formula	space group	system	method	remark	result
monoclinic ZrO2	P21/c	Cl on O's site next to Nb on Zr's site, charge -2, on the O site with 3 Zr at 2.05 to 2.16 Å, atom: Nb with 5 O at 2.03 to 2.25 Å, 1 Cl at 2.46 Å and 1 Zr at 2.74 Å, part of the defect	PBEsol ΔSCF on r²SCAN geometries	such values missed their lab check, which had only other elements	Nb 3d binding energy minus that of niobium substituting for zirconium in charge state +1 -4.24 eV
m-hafnium dioxide	-	nearest-neighbor Nb_{Hf}–S_{O} pair, charge +1, on the O site with 3 Hf at 2.04 to 2.14 Å, atom: Nb with 6 O at 1.93 to 2.25 Å and 1 S at 2.32 Å, part of the defect	r²SCAN ΔSCF	such values missed their lab check, which had only other elements	Nb 3d binding energy minus that of niobium substituting for hafnium in charge state +1 -0.53 eV; initial-state component of the Nb 3d XPS chemical shift, referenced to niobium substituting for hafnium in the +1 charge state -0.33 eV; final-state relaxation contribution to the Nb 3d BE shift (reference: Nb on the Hf sublattice at charge +1) -0.20 eV